When LiSc2NbN4 in Fmm2 is calculated with r2SCAN, the effective mass of electrons is 0.59 mₑ.
When NaGeO(AsO$_{4}$) in C2/c is calculated with r2SCAN, the effective mass of electrons is 0.38 mₑ.
When BaAcNpN$_{4}$ in I4mm is calculated with r2SCAN, the effective mass of electrons is 28.00 mₑ.
When Ag$_{6}$BiF$_{12}$ in P-1 is calculated with r2SCAN, the effective mass of electrons is 14.00 mₑ.